First-principles data

Formula, Space group, Case, Method, Remark, Ionization energy [eV]
RbGaP, C2/m, "(010) surface, 7.9 Å film", HSE, -, 2.57
In₃Al₂As₄Sb(0 1 0) surface, Imm2, thickness t = 6.4 Å, r²SCAN, -, 4.88
GdRuO₄(0 0 1) surface, P2₁/c, thickness t = 3.6 Å, HSE, not the ground state, 5.59
ordered AlAs₀.₅Sb₀.₅(0 1 0) surface, Pmc2₁, thickness t = 14.4 Å, GGA-PBEsol, -, 4.80
Ca₂MnBr₆, -, "sulfur atom occupying a bromine lattice site (next to 2 Ca and 1 Mn) in a sheet, 1 out of 18", LDA, -, 6.85
YInI₆, C2, "atomically thin sheet, 2L", r²SCAN, -, 6.78
In₅NP₄(112̄0) surface, R3m, thickness t = 8.1 Å, vdW-DF3-opt2, -, 5.44
BiAlO₃, -, "(001) slab, thickness t ≈ 10 Å (ordered-cell indices), Y substitution at the outermost Bi sites", HISS+SOC, -, 7.02
YNiF₅(1 1 0) surface, C2/c, thickness t = 10.1 Å, BEEF-vdW, not the ground state, 7.65
SrPdTe(1 1 0) surface, I4₁md, thickness t = 9.4 Å, HSE, -, 4.04
ordered Mg₀.₅Hg₀.₅Se(0 1 0) surface, Cm, thickness t = 6.4 Å, HSE03, -, 6.13
AuO(1 1 0) surface, P2₁/c, thickness t = 14.0 Å, HSE, -, 6.82
Sr5Se4Te, I4/m, "(100) surface, 14.9 Å film", HSE, -, 4.92
K₂CdGeSe₄(1 0 0) surface, I4̄, thickness t = 7.5 Å, GGA-PBEsol, -, 5.26
Cs2CuAuBr6, I4/mmm, "(100) surface, 15.1 Å film", r2SCAN+rVV10, -, 6.03
RbMoTeO₆(112̄0) surface, P312, thickness t = 10.7 Å, GGA-PBEsol, -, 7.32
Ba₂HgO₂Br₂(0 1 0) surface, C2/m, thickness t = 10.6 Å, HISS+SOC, -, 6.24
W₂Mo₃S₆Se₄, Cm, "atomically thin sheet, 2L", rVV10, -, 5.34
Sb₃AsSe₆, P2₁/m, "atomically thin sheet, 1L", vdW-DF2, -, 5.27
BaPbHgO₂Br₂(0 1 0) surface, Cm, thickness t = 8.2 Å, GGA-PBEsol, -, 5.41
HfPt2S3Se3, -, sheet, GGA-PBEsol, doubtful, 5.49
PdSnSe₄, -, atomically thin sheet, MS-B86bl, -, 5.64
As₂OS₂, P1, "atomically thin sheet, 1L", r2SCAN+D3(BJ), -, 5.81
BaAg₂SnS₂Se₂(1 0 0) surface, C2, thickness t = 4.1 Å, r²SCAN, -, 5.81
TlAsTe2, R3m, "(11-20) surface, 6.2 Å film", r²SCAN, -, 4.91
GeSi₂(0 0 1) surface, Pmna, "slab thickness 11.0 Å, H-passivated", LDA, -, 4.77
wolframite-type magnesium molybdate(1 1 0) surface, P2/c, thickness t = 3.6 Å, r²SCAN, -, 7.25
InSiS3, P-31m, "sheet, 3 layers", MS1, -, 6.48
Hg₃Zn₂Se₂Te₃(0 1 0) surface, Cm, thickness t = 6.5 Å, HSE, -, 5.62
CrAsTe, Pca21, "(100) surface, 12.6 Å film", GGA-PBEsol, -, 4.83
cadmium germanium nitride (CdGeN₂), I4̄2d, "(1 1 0)-oriented surface, thickness t = 6.9 Å", PBEsol+D3(BJ), -, 5.49
Sc2PBi, R-3m, "(11-20) surface, 3.8 Å film", BEEF-vdW, -, 4.80